First-principles data

compound	symmetry	system	theory	result
CuSc4Te	P21/m	substitutional P impurity at the Te site (P_Te), x_P = 25%	r2SCAN	lattice parameter a 5.678 Å; lattice parameter b 5.988 Å; c 7.973 Å; mean dopant–neighbour distance over the 9 closest atoms 2.891 Å; change in average atomic volume -3.043 %
ordered Cd0.8Hg0.2Se0.2Te0.8	Cm	substitutional Zn impurity at the Cd site (Zn_Cd) (site 4 of 4), 1 in every 12 substituted	r²SCAN+D3(BJ)-ATM	theoretical largest spacing between adjacent energy levels near the Fermi level 0.457 eV; theoretical energy gap between occupied and unoccupied states 0.457 eV
strontium copper oxychloride (Sr2CuO2Cl2)	I4/mmm	neutral vacancy on the O sublattice (V_O), vs. pure elements, 35 atoms/cell	r²SCAN+D3(BJ)	defect formation enthalpy ΔHf 3.1 eV
ordered InP0.6Sb0.4(100) surface	C2	9.7 Å slab	HSE06	theoretical lowest direct band-gap energy E_dir 1.600 eV